First-principles data

HfI4 adsorbed on single-layer MoS2 without a substrate, non-dissociative adsorption, θ = 0.72 nm⁻²; r2SCAN+rVV10; Bader charge on the adsorbate (net, positive for electron loss) 0.05 e; E_vac(after adsorption) − E_vac(before adsorption) -0.06 eV